[r2SCAN+rVV10] α-cristobalite SiO2(101) slab bearing 4.9 single silanols (≡Si-OH) per square nanometer of surface, gain peak (mostly the antisymmetric C-H stretch of CH3 bonded to O) in the infrared difference spectrum (after less before, reacting groups only, field normal to the surface, 20 cm-1 line width) of the step O-Hf(OMe)3* → O-HfH(OMe)2* + H2C=O (earlier: Hf(OMe)4 monomer binds at O-H and loses OMe as MeOH), cell covering 1.6 square nanometres (remark: not checked against measurements; the product may have lower forms): increase in infrared intensity per cell (equivalent single line of the same height) = 6.8 km/mol